Compound, Symmetry, Case, Functional, Remark, Specific surface energy [J m⁻²]
CoNi(010), Pnma, 7.9-Å-thick slab, PBEsol, -, 2.5
PdSn(110), Pnma, 9.9-Å-thick slab, MS-PBEl, doubtful: it includes the strain energy of another functional's geometry, 1.2
Co2PdNi4, R3m, "(11-20) surface, 6.3 Å film", PBEsol, -, 2.4
Pt7Ni4(100), P-1, 9.1-Å-thick slab, BEEF-vdW, doubtful: it includes the strain energy of another functional's geometry, 1.8
LaAuZn2(001), Cmcm, 10.1-Å-thick slab, BEEF-vdW, doubtful: it includes the strain energy of another functional's geometry, 1.0
Ag4Al5(100), P-1, 4.0-Å-thick slab, HSE12, doubtful: it includes the strain energy of another functional's geometry, 1.0
Cd4SnSe5(100), I4/mmm, 6.0-Å-thick slab, PBEsol, -, 0.6
HgAsP(11-20), R3m, 7.0-Å-thick slab, optB88-vdW, doubtful: it includes the strain energy of another functional's geometry, 0.7